{"formula": "Rh(C2H4)2(acac) adsorbed on Rh(211) precovered with 11.2 B per nm²", "case": "1.78 nm² cell, acac: acetylacetonate", "xc": "rev-vdW-DF2", "remark": "this method missed its lab check on clean surfaces; it binds differently on the clean surface", "change in adsorbate binding energy from the clean surface (positive = weakened, negative = strengthened) [eV]": 0.02}
{"formula": "a-InGaZnO (In:Ga:Zn = 3:1:2)", "case": "O atom (bonded to 1 Ga and 3 Zn; 2.96 Å from the defect) at an O vacancy holding two H (charge +2; as one H on metal and a hydroxyl; the missing O was bonded to 2 In and 1 Ga; nearest metals Ga at 1.8 Å, In at 2.2 Å, In at 2.4 Å, Ga at 3.4 Å and Zn at 3.5 Å)", "xc": "r2SCAN", "remark": "not checked against measurements; a learned potential made the glass; without the cell's charged background, about 0.2 eV higher per unit of positive charge; with the core hole its sign may differ", "initial-state O 1s binding energy relative to the average for oxygen in the defect-free film [eV]": 0.56, "change in the atom's initial-state O 1s binding energy on introducing the defect [eV]": 0.03}